First-principles data

PBEsol ΔSCF on r2SCAN geometries gives Lu$_\text{Hf}$–Cu$_\text{i}$ in monoclinic HfO$_{2}$ (charge +2, atom: Lu with 7 O at 2.14 to 2.31 Å, part of the defect) (remark: such values missed their lab check, which had only other elements) a Lu 4d core-level binding energy shift relative to substitutional Lu on the Hf site in charge state -1 of 0.79 eV.